Computed values

Formula & Symmetry & Case & Theory & Result \\
\hline
FeWN$_{2}$ (10-10) & #194 & N-terminated, with FeW beneath & r²SCAN & outward displacement of the outermost N atoms relative to the slab centre -0.21 angstrom \\
Cd$_{2}$Sn$_{2}$SbP$_{3}$ (100) & #5 & terminated by a half-occupied layer of P, with Cd beneath & r2SCAN+rVV10 & outward displacement of the outermost P atoms relative to the slab centre 0.04 angstrom \\
Cu$_{2}$Se$_{3}$ (130) & #43 & Cu-terminated, with Se beneath & r²SCAN & outward displacement of the outermost Cu atoms relative to the slab centre -1.53 angstrom \\
La$_{2}$NiScO$_{6}$ (111) & #14 & terminated by 4 O, with O beneath & r2SCAN+U & outward displacement of the outermost O atoms relative to the slab centre -0.22 angstrom \\
ordered W$_{0.25}$Mo$_{0.75}$ (001) & #12 & Mo-terminated, with Mo, Mo, W, Mo, W, Mo, Mo, Mo, Mo and W beneath & r²SCAN & outward displacement of the outermost Mo atoms relative to the slab centre -0.20 angstrom \\
BiCuOTe (102) & #129 & CuO-terminated, with Te beneath & r²SCAN & outward displacement of the outermost O atoms relative to the slab centre -0.28 angstrom; outward displacement of the outermost Cu atoms relative to the slab centre -0.94 angstrom \\
HoZrSb (103) & #139 & terminated by a half-occupied layer of Zr, with Sb beneath & r2SCAN+rVV10 & outward displacement of the outermost Zr atoms relative to the slab centre -0.21 angstrom \\
Ba$_{2}$TiSe$_{4}$ (10-1) & #11 & Ba-terminated, with Se beneath & r2SCAN+rVV10 & outward displacement of the outermost Ba atoms relative to the slab centre -0.18 angstrom \\